aluminum nitride (AlN), Fe-for-Al substitution, charge -1, spin 2, about Cs symmetry, nucleus: N with 3 Al at 1.84 to 1.85 Å and 1 Fe at 2.04 Å, 2.04 Å from the atom with the most spin, mean of 2 alike; HSE06; ¹⁴N A-tensor eigenvalue of smallest magnitude: 1.04 MHz; intermediate-magnitude principal value of the ¹⁴N hyperfine tensor: 1.66 MHz; principal ¹⁴N hyperfine coupling constant of largest magnitude: 2.69 MHz; core polarisation term of the ¹⁴N isotropic HFCC: -0.56 MHz